compound	case	functional	remark	result
the aqueous equilibrium [LaF2(H2O)6]⁺ + F⁻ ⇌ [LaF3(H2O)5] + H2O	-	PBE0-D3(BJ)/SMD//B3LYP-D4 with 12 explicit outer waters	the same calculation in ωB97M-V/SMD missed its lab check; the method's mean absolute error on like measurements is 2.2 log units	log10 of the binding constant at 25 °C 1.6
formation of [Ni(NH2OH)3(H2O)3]²⁺ from [Ni(NH2OH)2(H2O)4]²⁺ and NH2OH in aqueous solution with release of H2O	ligand, in any protonation state: hydroxylamine	ωB97M-V/SMD//B3LYP-D4 with no outer waters	this method missed its lab check; the method's mean absolute error on like measurements is 8.1 log units	log10 of the binding constant at 25 °C 2.6; standard Gibbs energy of reaction at 25 °C -14.6 kJ/mol
complexation equilibrium [Pd(H2O)4]²⁺ + C6H4N3⁻ ⇌ [Pd(C6H4N3)(H2O)3]⁺ + H2O in water	ligand, in any protonation state: benzotriazole	ωB97M-V/SMD//B3LYP-D4 with 12 explicit outer waters plus a DLPNO-CCSD(T) correction found without them	the same calculation in ωB97M-V/SMD missed its lab check; the method's mean absolute error on like measurements is 2.3 log units; a structure keeps a stray imaginary mode	log10 of the binding constant at 25 °C 13.9
complexation equilibrium [Zn(H2O)6]²⁺ + CHO2⁻ ⇌ [Zn(CHO2)(H2O)5]⁺ + H2O in water	ligand, in any protonation state: formate	DLPNO-CCSD(T)/CBS//B3LYP-D4 plus ωB97M-V/SMD solvation with no outer waters	the same calculation in ωB97M-V/SMD missed its lab check; the method's mean absolute error on like measurements is 9.5 log units	log10 of the binding constant at 25 °C 6.4
the aqueous equilibrium [Cu(H2O)4]⁺ + C2H2N3⁻ ⇌ [Cu(C2H3N3)(OH)] + 3 H2O	ligand, in any protonation state: 1,2,4-triazole	PBE0-D3(BJ)/SMD//B3LYP-D4 with 12 explicit outer waters	the same calculation in ωB97M-V/SMD missed its lab check; the method's mean absolute error on like measurements is 2.2 log units	log10 of the binding constant at 25 °C 7.4
the aqueous equilibrium [Ga(H2O)6]³⁺ + C6H5O⁻ ⇌ [Ga(C6H5O)(H2O)5]²⁺ + H2O	ligand, in any protonation state: phenolate	PBE0-D3(BJ)/SMD//B3LYP-D4 with no outer waters	the same calculation in ωB97M-V/SMD missed its lab check; the method's mean absolute error on like measurements is 8.8 log units	log10 of the binding constant at 25 °C 16.6
aqueous-phase conversion of [Ru(H2O)6]³⁺ to [Ru(C7H3NO4)(H2O)3]⁺ by uptake of C7H3NO4²⁻ and loss of 3 H2O	ligand, in any protonation state: dipicolinate	ωB97M-V/C-PCM//B3LYP-D4 with no outer waters	the same calculation in ωB97M-V/SMD missed its lab check	log10 of the binding constant at 25 °C 52.1
the aqueous equilibrium [Zn(H2O)6]²⁺ + C3H6NO2⁻ ⇌ [Zn(C3H6NO2)(H2O)4]⁺ + 2 H2O	ligand, in any protonation state: β-alaninate	DLPNO-CCSD(T)/CBS//B3LYP-D4 plus ωB97M-V/SMD solvation with no outer waters	the same calculation in ωB97M-V/SMD missed its lab check; the method's mean absolute error on like measurements is 9.5 log units	log10 of the binding constant at 25 °C 13.5
stepwise complex formation reaction [TiCl(H2O)5]²⁺ + Cl⁻ ⇌ [TiCl2(H2O)4]⁺ + H2O in aqueous medium	-	ωB97M-V/SMD//B3LYP-D4 with 12 explicit outer waters	this method missed its lab check; the method's mean absolute error on like measurements is 1.8 log units	log10 of the binding constant at 25 °C -1.5; standard Gibbs energy of reaction at 25 °C 8.8 kJ/mol
aqueous equilibrium [Ni(H2O)6]²⁺ + C2H4O7P2⁴⁻ ⇌ [Ni(C2H4O7P2)(H2O)4]²⁻ + 2 H2O	ligand, in any protonation state: 1-hydroxyethane-1,1-diphosphonate	LC-ωPBE-D3(BJ)/SMD//B3LYP-D4 with no outer waters	the same calculation in ωB97M-V/SMD missed its lab check; the method's mean absolute error on like measurements is 8.8 log units	log10 of the binding constant at 25 °C 30.8
reaction of [Pb(H2O)6]²⁺ with C2O4²⁻ in water to give [Pb(C2O4)(H2O)2] and 4 H2O	ligand, in any protonation state: oxalate	ωB97M-V/SMD//B3LYP-D4 with no outer waters	this method missed its lab check; the method's mean absolute error on like measurements is 8.1 log units	log10 of the binding constant at 25 °C 16.0; standard Gibbs energy of reaction at 25 °C -91.4 kJ/mol
complexation equilibrium [Ba(H2O)9]²⁺ + HPO4²⁻ ⇌ [Ba(HPO4)(H2O)8] + H2O in water	ligand, in any protonation state: phosphate	ωB97M-V/C-PCM//B3LYP-D4 with no outer waters	the same calculation in ωB97M-V/SMD missed its lab check	log10 of the binding constant at 25 °C 12.7
the aqueous equilibrium [Sn(H2O)5]²⁺ + C3H4N2 ⇌ [Sn(C3H4N2)(H2O)3]²⁺ + 2 H2O	ligand, in any protonation state: imidazole	ωB97M-V/SMD//B3LYP-D4 with no outer waters	this method missed its lab check; the method's mean absolute error on like measurements is 8.1 log units	log10 of the binding constant at 25 °C 5.1; standard Gibbs energy of reaction at 25 °C -29.3 kJ/mol
the aqueous equilibrium [Pd(H2O)4]²⁺ + C2H3O2⁻ ⇌ [Pd(C2H3O2)(H2O)3]⁺ + H2O	ligand, in any protonation state: acetate	PBE0-D3(BJ)/SMD//B3LYP-D4 with no outer waters	the same calculation in ωB97M-V/SMD missed its lab check; the method's mean absolute error on like measurements is 8.8 log units	log10 of the binding constant at 25 °C 16.1
aqueous-phase ligand exchange equilibrium [In(H2O)6]³⁺ + NH3 ⇄ [In(NH3)(H2O)5]³⁺ + H2O	-	ωB97M-V/SMD//B3LYP-D4 with 12 explicit outer waters plus a DLPNO-CCSD(T) correction found without them	the same calculation in ωB97M-V/SMD missed its lab check; the method's mean absolute error on like measurements is 2.3 log units	log10 of the binding constant at 25 °C 7.2
the aqueous equilibrium [SbCl3(H2O)] + Cl⁻ ⇌ [SbCl4(H2O)]⁻	-	LC-ωPBE-D3(BJ)/SMD//B3LYP-D4 with no outer waters	the same calculation in ωB97M-V/SMD missed its lab check; the method's mean absolute error on like measurements is 8.8 log units	log10 of the binding constant at 25 °C 3.5